an isolated pair of neutral O and Ca atoms, lowest electronic state found
functional: scalar-relativistic r2SCAN
highest occupied orbital energy (0.35 Å apart): -4.39 eV
highest occupied orbital energy (0.4 Å apart): -2.71 eV
highest occupied orbital energy (0.45 Å apart): -1.44 eV
highest occupied orbital energy (0.5 Å apart): -2.93 eV
highest occupied orbital energy (0.6 Å apart): -2.47 eV
highest occupied orbital energy (0.7 Å apart): -2.56 eV

neutral Ne atom interacting with a second neutral Ne atom in vacuum, putative electronic ground state
functional: scalar-relativistic r2SCAN
highest occupied orbital energy (0.35 Å apart): -5.47 eV
highest occupied orbital energy (0.4 Å apart): -3.95 eV
highest occupied orbital energy (0.45 Å apart): -4.30 eV
highest occupied orbital energy (0.5 Å apart): -4.12 eV
highest occupied orbital energy (0.6 Å apart): -3.92 eV
highest occupied orbital energy (0.7 Å apart): -3.83 eV